Calculated properties

r2SCAN meta-GGA predicts that FeLa2Ba (R3m, #160) has a theoretical band gap of 0.00 eV.
r2SCAN+D3(BJ) gives Zr3GeO8 (I-42m, #121) a mean electronic relative permittivity of 4.781, a long-wavelength refractive index (mean over directions) of 2.187 and a birefringence (extraordinary less ordinary index) of -0.084.
HSE12s predicts that Ni2AuAl (P4/mmm) has a density of states within about 0.2 eV of the Fermi level of 0.158 states/eV per atom and a mean Fermi velocity of 5.803 10⁵ m/s.
MS2 gives B2 GaCo (Pm-3m, #221) (under +4.5% shear between [001] and [110]) a density of states within about 0.2 eV of the Fermi level of 0.568 states/eV per atom, a mean Fermi velocity of 2.368 10⁵ m/s, an energy relative to the unstrained cell of 10.00 meV/atom and a shear stress of 5.888 GPa.